Computed values

Formula & Space group & Case & Theory & Remark & Result \\
\hline
BaCa2ZnSnSiO8 & P3 & - & MACE-MPA-0 (machine-learned potential) & - & volume 14 Å³/atom \\
Sc3Ni2Cu & P-3m1 & (0001) in-plane biaxial strain of -2.4%, no out-of-plane cell relaxation & PET-OMAD-S (machine-learned potential) & - & energy relative to the unstrained cell 14.94 meV/atom; mean in-plane stress, positive in tension -6.737 GPa \\
La2In2O4I3Br & I4mm & - & HSE06+D3 & - & volume 24 Å³/atom \\
IrCr2SbO8 & Cmmm & - & r²SCAN & doubtful & net moment 0.3 μB/atom \\